Computed values

monoclinic PbLi$_2$Na$_2$O$_4$ (space group C2/m, no. 12); r2SCAN; volume per atom 11.1 Å3/atom
hexagonal Al$_3$Gd (space group P6$_3$/mmc, no. 194); r2SCAN; heat of formation -0.46 eV atom⁻¹
rock-salt LiH; PBE; heat of formation -0.42 eV atom⁻¹; vs measured: formation enthalpy = -21.67 kcal/mol (NaCl type)
orthorhombic Mg$_2$SiS$_4$ (space group Pnma, no. 62); r2SCAN; mass density 2.05 g/cc; energy above the lowest-energy combination of other phases 81 meV/atom; E$_{coh}$ per atom 4.09 eV atom⁻¹